First-principles data

UCu2As2 in P-3m1, (11-20) surface, 4.0 Å film; DFT-r2SCAN; work function: 4.26 eV